{"compound": "YNi2CuZn2", "space_group": "Cmmm, #65", "method": "phonons alone in r2SCAN, at 300 K", "r2SCAN electron mean free path at 300 K [nm]": 10.6}
{"compound": "Sr5La19Bi3S29", "space_group": "P1, #1", "system": "gap: own, wavelength: 248, period: 100, width: 30, height: 150", "method": "r2SCAN, with independent particles", "Re(ñ) of the film at 248 nm": 2.58, "extinction coefficient k of the film at 248 nm": 1.66}
{"compound": "barium diselenide", "space_group": "C2221, #20", "system": "temperature: 600, bands: hse06, carriers: electrons, doping: 19", "method": "AMSET without the carriers' screening of phonons (r2SCAN's bands fitted to HSE06's, with spin-orbit coupling)", "relative contribution of polar optical phonons to electron scattering in the pure crystal at 600 K [%]": 86, "1/τ_POP (electrons, pure crystal, 600 K) [per ps]": 231.5, "AMSET n-type conductivity at 600 K for n = 10¹⁹ cm⁻³ [S/cm]": 31, "Seebeck coefficient calculated with AMSET at 600 K and an electron concentration of 10¹⁹ cm⁻³ [μV K⁻¹]": -496}
{"compound": "Ag3Zn5Al3", "space_group": "P3m1", "method": "r2SCAN", "majority-minus-minority spin polarisation of the current [%]": 0.00, "lowest Drude plasma frequency in any crystal direction [eV]": 6.02, "maximum plasma frequency over all directions [eV]": 6.78, "product of bulk resistivity and electron mean free path [10⁻¹⁶ Ω m²]": 12.6, "ρλ along the best axis [10⁻¹⁶ Ω m²]": 12.0, "product of bulk resistivity and mean free path along the least favourable axis [10⁻¹⁶ Ω m²]": 14.1}
{"compound": "ordered ZnI0.5Br2.5", "space_group": "C2, #5", "system": "(11-1) face", "method": "r2SCAN", "remark": "may be polar", "surface energy [J/m²]": 0.24}
{"compound": "NaPb2LaSe4", "space_group": "Imma, #74", "method": "r2SCAN", "crystallographic density D_x [g/cm^3]": 6.35, "decomposition energy ΔE_d (compound minus competing phases) [meV/atom]": 11, "cohesive energy of the solid [eV per atom]": 3.93}
{"compound": "Sm2RhAg", "space_group": "Fm-3m", "system": "(331) surface", "method": "r2SCAN", "work function φ [eV]": 3.05}
{"compound": "MgSb2", "space_group": "Pna21, #33", "method": "r2SCAN+rVV10", "average volume per atom [A^3/atom]": 35.6}